DFT results

| formula | symmetry | system | method | remark | result |
|---|---|---|---|---|---|
| methylated amorphous SiO2 (a model of SiOCH), with 2.8 Si-CH3 and 1.4 OH per nm² | - | reaction CoCp(CO)2 → Co(C5H5)(CO)* + CO (CoCp(CO)2 = dicarbonyl(cyclopentadienyl)cobalt), 1.45 nm² cell | optB88-vdW//r2SCAN+rVV10 | not checked against measurements; one patch of a glass that a learned potential made; the slab may have a lower form | E(adsorbed products) − E(separated reactants) 1.02 eV; net reaction energy with reactants and products at infinite separation 1.48 eV; energy required to desorb the gaseous product 0.46 eV |
| gaseous dimethyl disulfide (Me2S2) | - | S atom (bonded to C and S; one of 2 alike), single molecule in vacuum | HSE06 ΔSCF on r2SCAN+rVV10 geometries | - | S 2p3/2 ionization potential (IP, relative to vacuum, aligned to one experimental line) 169.27 eV; S 2p3/2 chemical shift referenced to the sulfur atom bonded to 2 H in the free H2S molecule -0.93 eV |
| O_i defect in amorphous In-Ga-Zn oxide, cation ratio In:Ga:Zn = 1:2:1 | - | site relaxing to a peroxide at q = 0, with O–Ga = 1.97 Å and O–Zn = 2.06 Å on one O, O–In = 2.15 and 2.16 Å on the other | r2SCAN | a learned potential made the glass; not checked against measurements, and a related check on crystals missed; one site in one model | (-2/0) thermodynamic transition level above the valence band edge 0.98 eV |
| diamond cubic Si | - | Pt_Si defect, charge state +1, 1 unpaired electron | r2SCAN | rough, as its electronic state depends on the k-points | distance between Pt and its 4 nearest Si neighbours 2.36 Å; stretching force constant between platinum and each of its 4 nearest silicon atoms 7.8 eV/Å² |
| Ca2N | R-3m | r²SCAN geometry | LAK | without dispersion, so weakly bound layers or chains may lie too far apart | (ρ₀λ)_a, constant mean free path 22.4 ×10⁻¹⁶ Ω m²; resistivity–mean free path product for transport along c, constant-λ approximation 373 ×10⁻¹⁶ Ω m²; ratio λ/⟨σ⟩ of mean free path to direction-averaged conductivity (constant λ) 32.6 ×10⁻¹⁶ Ω m² |
| wurtzite ZnO | P63mc | Li on Zn's site next to a vacancy of Zn, in the lowest form on its migration path | PBEsol | the pair may not be bound; a rival form or path lies close; not checked against measurements | relaxation volume at charge -3, Fermi level at the top of the valence band -1.8 Å³; Ω_rel for q = -3 with E_F at the conduction-band minimum -6.6 Å³ |
| bixbyite-type In2O3(111) prehydroxylated with 3.4 OH/nm² in bridge sites, after uptake of 2.3 HF/nm² | - | removal of one surface atom as H2O(g), surface area of 1.78 nm² per cell | rev-vdW-DF2//r2SCAN+rVV10 | not checked against measurements; a rebuilt layer, which a real surface needn't reach; an upper bound | removal energy at the easiest site found, with any ligands taken from the surface 1.16 eV |
| Mo(110)-(2×1) with 0.5 ML of O in threefold hollow sites | - | F atom (bonded to 2 Mo of the surface; F-surface Mo 2.09 to 2.12 Å; one of 2 alike) of reacted NF3 (split into N (on Mo) and 3 × F (on Mo)), adsorption density 0.89 nm⁻² | RPBE ΔSCF on r2SCAN+rVV10 geometries | not checked against measurements; other products may be lower | F 1s binding energy plus the adsorbate-free surface's work function minus the 1s binding energy of F bonded to N in gaseous NF3 -5.89 eV |
| gas-phase dissociative attachment (e + SiF2(NH2)2 → NH2 + SiF2(NH2)⁻) | - | - | r2SCAN-D4//ωB97X-D3(BJ) | not checked against measurements | thermodynamic threshold energy at 0 K 3.26 eV |
| amorphous TiO2 with 4.1 OH per nm² | - | reaction O-H* + Hf(MeCp)2Me(OMe) → O-Hf(MeCp)2Me* + MeOH (Hf(MeCp)2Me(OMe) = methoxo(methyl)bis(methylcyclopentadienyl)hafnium), 1.46 nm² cell | ωB97M-V//r2SCAN+rVV10 | r2SCAN+rVV10 missed its lab check on barriers; one patch of a glass that a learned potential made | activation energy E_a referenced to the adsorbed state 0.65 eV; transition-state energy referenced to the reactants at infinite separation -1.10 eV |
| interstitial N2 molecule in amorphous In-Ga-Zn oxide (In:Ga:Zn = 1:1:4) | - | E_F = E_CBM, with respect to N2(g), site bordering a void, geometry at charge 0: N2 molecule, one N with d(N–Zn) = 2.34 Å, the other without metal bonds | HISS | a learned potential made the glass; not checked against measurements; without dispersion; one site in one model | ΔE_f (charge 0) 1.31 eV |
| diamond-cubic Ge | - | Ir_Ge defect | r2SCAN with HSE06 band edges | a further charge may be stable; this method missed its lab check | most positive thermodynamically stable charge state 1 e; lowest stable charge state q -1 e |